{"compound": "double perovskite Ca₂ScTaO₆", "system": "hole transport", "method": "r²SCAN with spin–orbit coupling", "Seebeck coefficient at 300 K and a carrier concentration of 1e+18 cm⁻³ [μV/K]": 703, "Seebeck coefficient at 300 K and a carrier concentration of 1e+19 cm⁻³ [μV/K]": 506, "Seebeck coefficient at 300 K and a carrier concentration of 1e+20 cm⁻³ [μV/K]": 318, "Seebeck coefficient at 300 K and a carrier concentration of 1e+21 cm⁻³ [μV/K]": 168}
{"compound": "Bi1 Sc1 Se3", "space_group": "P2₁/m, monoclinic", "system": "hole transport", "method": "HSE06 with spin–orbit coupling", "Seebeck coefficient at 300 K and a carrier concentration of 1e+18 cm⁻³ [μV/K]": 471, "Seebeck coefficient at 300 K and a carrier concentration of 1e+19 cm⁻³ [μV/K]": 274, "Seebeck coefficient at 300 K and a carrier concentration of 1e+20 cm⁻³ [μV/K]": 91, "Seebeck coefficient at 300 K and a carrier concentration of 1e+21 cm⁻³ [μV/K]": 25}